Simulation summary

Within binary-encounter-Bethe (BEB) theory on Hartree-Fock orbitals with an ωB97M-V threshold, gaseous LuCl (name: lutetium monochloride) (remark: not checked against measurements; Hartree-Fock's electronic state may differ from DFT's) is found to have an electron-impact ionization rate constant (Maxwellian EEDF, Te = 2 eV) of 1.1e-15 m³/s, an electron-impact ionization rate constant (Maxwellian EEDF, Te = 3 eV) of 5.3e-15 m³/s, an electron-impact ionization rate constant (Maxwellian EEDF, Te = 5 eV) of 2.2e-14 m³/s and an electron-impact ionization rate constant (Maxwellian EEDF, Te = 10 eV) of 8.1e-14 m³/s.
Within r2SCAN-D4//ωB97X-D3(BJ), the reaction SO₂Cl(g) + e⁻ → SO₂⁻(g) + Cl(g) (remark: not checked against measurements) is found to have a thermochemical onset at 0 K of -0.41 eV.
the homogeneous gas-phase silylation step AlH(CH₃)₂ + Si₂H₆ → Al(SiH₃)(CH₃)₂ + SiH₄ was studied in PW6B95-D3(BJ)//ωB97X-D3(BJ) (remark: not checked against measurements), where its ΔH_rxn at 298 K equals -3.3 kJ/mol.
Within r2SCAN+rVV10, HF adsorbed on Si(100)-(2×1), with one H on each dimer atom (coverage 0.85 per nm², intact) is found to have a Q_Bader(adsorbate), net of -0.05 e and a VL shift upon adsorption of 0.05 eV.
Within HISS, interstitial Ir in β-Si3N4 (P63/m) (net spin 1 μB at charge 0 and 0 μB at charge -1) (remark: the carrier changes its orbital on the way; such barriers missed their lab check, and real ones can be far lower) is found to have a classical thermal barrier for electron capture from the 1D configuration-coordinate model, starting charge state 0 of 0.47 eV, a Marcus electron-capture barrier, q = 0 of 0.15 eV and a ΔEb for h⁺ capture (Marcus), initial charge state -1 of 1.11 eV.
Within ωB97X-D3(BJ), gaseous GeCl2I2⁻ (doublet, anion of: dichlorodiiodogermane) is found to have a vibrational zero-point energy of 0.092 eV, a lowest harmonic wavenumber ν̃_min of 38 1/cm and a highest harmonic frequency of 363 1/cm.
P42/nmc tetragonal ZrO₂ containing 3.12% gallium and 3.12% niobium on the metal sites (unstressed, disorder represented by a single Zr₃₀GaNbO₆₄ quasirandom cell) was studied in DFT (PBEsol) (remark: the same calculation in r2SCAN+rVV10 missed its lab check), where its energy above the polar orthorhombic phase (Pca2_1) equals 10.3 meV per formula unit.
(cyclopentadienyl)tris(dimethylamido)hafnium adsorbed on a full inhibitor layer of octylphosphonic acid (bound by OctPO3H2 → PC8H18O3* + ½ H2; 5.4 per nm²) on W (110), bare (1.48 nm² periodic slab model) was studied in r2SCAN+rVV10, where its shortest H(molecule)–H(inhibitor) distance equals 2.18 Å, its z-position of the precursor Hf relative to the top heavy atom of the undisturbed layer equals 3.2 Å and its Q_Bader(adsorbate) equals 0.01 e.
Within optB88-vdW//rev-vdW-DF2, SiCl_ads + H_ads -> HCl_ads + Si_ads on Mo₃Si(110) (Si-terminated) (remark: the same calculation in rev-vdW-DF2 missed its lab check; only an estimate, as no saddle converged) is found to have an E_act vs. separately adsorbed reactants of 1.14 eV.
An O atom (bonded to 4 In; 2.63 Å from the defect) at an O vacancy (charge 0; the missing O was bonded to 3 In and 1 Zn; nearest metals In at 1.7 Å, In at 2.1 Å, Zn at 2.4 Å, In at 2.7 Å and Zn at 3.1 Å) in amorphous In-Ga-Zn oxide (In:Ga:Zn = 4:2:3) was studied in DFT (r2SCAN) (remark: such values missed their lab check; a learned potential made the glass; it may ionize in a larger cell), where its C_Q(¹⁷O) equals -4.04 MHz and its asymmetry ηQ of the quadrupole coupling tensor equals 0.37.
Mg-site As in magnesium monoxide (Δμi = 0 for all elements, relative to the elemental phases) was studied in rev-vdW-DF2 with HSE06 band edges (remark: not checked against measurements), where its defect formation energy with EF halfway between the VBM and CBM equals 5.69 eV and its stable charge state q at midgap EF equals 1 e.
Within B2GP-PLYP-D3(BJ)//ωB97X-D3(BJ), the AsH₂⁺ + Cl + 2e⁻ channel in electron ionization of gaseous AsH₂Cl (remark: not checked against measurements) is found to have a thermochemical onset at 0 K of 12.41 eV.
Within optB88-vdW//r2SCAN+rVV10, the reaction [C5H5N]* + Ru(PhEt)(Et-chd) → [C5H5N]Ru(PhEt)* + Et-chd (Ru(PhEt)(Et-chd) = (1-ethyl-1,4-cyclohexadiene)(ethylbenzene)ruthenium) at a full inhibitor layer of pyridine (bound by pyridine → pyridine*; 2.5 per nm²), less one molecule per cell, on Ru (0001), bare (1.57 nm² periodic slab model) (remark: not checked against measurements; a spectator ligand has slipped on or left its metal) is found to have an adsorbed-product state energy with respect to the isolated reactants of -1.84 eV.
Within r2SCAN+rVV10, HNEtMe adsorbed on Si0.5Ge0.5(100)-(2×1), with one H on each dimer atom (molecular adsorbate, areal density 0.82 nm⁻²) (remark: not checked against measurements; one random arrangement of the alloy) is found to have an adsorption energy, negative when adsorption is favourable of -0.35 eV.
Within LDA on r2SCAN geometries, the γ-line for a rigid shift of 1/2[11̄0] on the (111) plane of carbon (Fd3̄m, No. 227) (shuffle set, n = 2×10²⁰ cm⁻³) (remark: not checked against measurements) is found to have a γ_usf with in-plane atomic positions held fixed and relaxation along the plane normal of 9710 mJ/m².
A P interstitial defect in cubic boron monoarsenide (F4̄3m, No. 216) (q = -1, n_def = 1 × 10²⁰ cm⁻³, no scattering by free carriers) was studied in HSE06 (partly with r2SCAN force constants) + T-matrix and Boltzmann transport (remark: the same calculation in r2SCAN missed its lab check on dopants that give free carriers; from a small supercell, whose images affect the defect strongly), where its average rate of phonon scattering by defects at 1.5 THz from bond-stiffness changes alone equals 0.30 ns⁻¹, its average rate of phonon scattering by defects at 2 THz from bond-stiffness changes alone equals 1.1 ns⁻¹, its average rate of phonon scattering by defects at 3 THz from bond-stiffness changes alone equals 13 ns⁻¹, its average rate of phonon scattering by defects at 4 THz from bond-stiffness changes alone equals 88 ns⁻¹, its average rate of phonon scattering by defects at 6 THz from bond-stiffness changes alone equals 73 ns⁻¹ and its average rate of phonon scattering by defects at 8 THz from bond-stiffness changes alone equals 75 ns⁻¹.